Simulation summary

r²SCAN run on Ir (Fm-3m, #225), sheared along [001] on (110), cell otherwise free to relax (remark: not checked against measurements; approximate; only a few wavevectors were tested) finished: true stress at the first instability (by a soft phonon) = 27.7 GPa, engineering shear strain at the first instability = 10.8 %